DFT results

DFT (r2SCAN) predicts that Al5P3Se3 (Pmm2) has a Kurtz–Perry effective second-harmonic generation coefficient d_KP of 12.5 pm/V, a maximum SHG coefficient d for parallel pump and harmonic polarizations of 17.5 pm/V and a Miller's ratio of 0.081 pm/V.